When Ta3CN2 in No. 155 is calculated with DFT-PBEsol, the volume is 11 Å³ per atom.